Calculations on a surface Ir atom (bonded to 9 Ir, and to Cl of the adsorbate; level with the adsorbate-free surface's top heavy atom; one of 4 alike) beside reacted SiMe2Cl2 (split into C2H6ClSi (on Ir) and Cl (on Ir)) on clean Ir(111) surface (coverage = 0.98/nm2) with r2SCAN+rVV10 (remark: other products may be lower) yield a shortest Ir–Ir bond length of 2.62 angstrom, a largest bonded Ir–Ir distance of 2.81 angstrom and an interatomic distance of the Ir-Cl bond (substrate to adsorbate) of 2.51 angstrom.